amorphous InGaZnO4 (cooled at 270 K/ps), O atom (bonded to 2 In and 1 Zn at 1.91 to 2.17 Å), defect-free, quenched sample 8 / LAK on r2SCAN geometries (remark: such values missed their lab check; a learned potential made the glass) / quadrupole coupling C_Q of ¹⁷O: -3.48 MHz